Calculated properties

Task: estimate the DFT (PBEsol) result for InGaAlN3 in Cm (remark: doubtful).
Answer: direction-averaged hole mass m_h (harmonic mean) 0.421 m_0

Q: What does PBEsol+D3(BJ)-ATM give for MoWS2Se2 in P-6m2 (+0.5% (0001) biaxial strain)?
A: The V/N is 18 A^3/atom.

Q: What does HSE06 hybrid DFT give for La4S3Te3 in R3m?
A: The computed E_g is 1.4 eV.

When Ni5Si3 (phase not stated) is measured, the Young's modulus is 176.58 GPa.
Q: What does MACE-MPA-0 (machine-learned potential) give for Ni5Si3 in Cmmm?
A: The G_VRH is 72.26 GPa, the modulus of elasticity (Hill average) is 191.6 GPa, the Poisson's ratio (Voigt–Reuss–Hill average) is 0.326, the polycrystalline longitudinal sound velocity is 6.261 km s⁻¹, the polycrystalline transverse sound velocity is 3.182 km s⁻¹ and the Debye temperature (elastic) is 477.6 K.